We ran LC-ωPBE-D3(BJ)/SMD//B3LYP-D4 on OH⁻ attack on a Si(GeH3)(OH)2-GeH3 cluster representing SiGe with Si–Ge bond rupture in aqueous medium (1 extra explicit H2O, 1 M etchant, associative mechanism) (remark: this method missed its lab check; with so few waters the separated reactants lie too high, so the etchant seems too reactive) and found that its relative free energy of the product complex (PC) at 25 °C, with the sum of the isolated reactants set to zero is -111.2 kJ/mol. We ran r²SCAN on r²SCAN+rVV10 geometries on a surface Ge atom (bonded to 3 Ge, and to O of the adsorbate; 0.6 Å below the adsorbate-free surface's top heavy atom) beside the adsorbed product of the step AlMe2(OiPr) → AlMe(OiPr)* + Me* on Ge(100)-p(2×2) (clean, buckled dimers) (0.78 nm⁻² coverage) (remark: the product may have lower forms) and found that its net Bader charge of the germanium atom in the ground state is 0.34 e and its QTAIM charge of Ge in the presence of the core hole, including the hole's charge is 0.15 e. When Be on Ru's site in amorphous Ru50Ti50 (mean over sites) is calculated with RPBE on r²SCAN geometries (remark: not checked against measurements; a learned potential made the glass), the site-substitution energy against elemental bulk Be and Ru is 0.18 eV. When a substitutional Rh impurity at the Ti site in TiSi (Pnma) (rich limits from the elemental reference phases or the onset of spontaneous vacancy formation, neglecting secondary compound phases) is calculated with r²SCAN (remark: not checked against measurements), the dissolution energy of Rh from bulk Rh (Ti-rich) is 1.41 eV and the dissolution energy of Rh from bulk Rh (Si-rich) is -0.20 eV.